compound; symmetry; theory; static permittivity
La3MoO7; P212121, #19; r2SCAN+U and HSE06; 28
BiMnSe2Br; Pnma, #62; r2SCAN+rVV10 and PBEsol+U; 26
La2Pt2O7; Fd-3m, #227; DFT-r2SCAN; 16
Sr3Mn2NbO9; P-3m1, #164; r2SCAN+U and HSE06; 33